Q: What does RPBE//rev-vdW-DF2 give for splitting of CH3CH* into co-products CH3* and CH* on the (100) face of rhodium?
A: The intrinsic activation energy of the surface step, from the adsorbed reactant is 1.02 eV.

Task: estimate the optB88-vdW//rev-vdW-DF2 result for the reaction C2H5* → CH3CH* + H* on Hf/N-terminated HfN(100) (remark: the same calculation in rev-vdW-DF2 missed its lab check).
Answer: intrinsic activation energy of the surface step, from the adsorbed reactant 1.41 eV

Task: estimate the rev-vdW-DF2 result for the reaction Ir(EtCp)(chd)* → Ir(cyclo[CH2CHCHCHCHCH])(EtCp)* + H* on Ir(211) (chd: 1,3-cyclohexadiene) (remark: this method missed its lab check; an adsorbate's ring lies on the surface, and has nearly left its metal; DFT didn't follow the whole path).
Answer: intrinsic activation energy of the surface step, from the adsorbed reactant 0.13 eV

Q: What does r2SCAN+rVV10//rev-vdW-DF2 give for the reaction Ru(Me-amd)2(CO)2* → Ru(CH3NC(CH3)NCH2)(Me-amd)(CO)2* + H* on Ru(0001) precovered with 7.5 O per nm² (1.59 nm² cell, Me-amd: N,N'-dimethylacetamidinate) (remark: the same calculation in rev-vdW-DF2 missed its lab check on clean surfaces' barriers)?
A: The intrinsic activation energy of the surface step, from the adsorbed reactant is 0.51 eV and the ETS − E(gas-phase reactant) is -3.80 eV.